First-principles data

compound	space group	theory	energy of formation [eV per atom]
triclinic LiV3S6	P-1	DFT (r2SCAN)	-1.16
tetragonal BiBeI4	P422	r2SCAN+rVV10	-0.49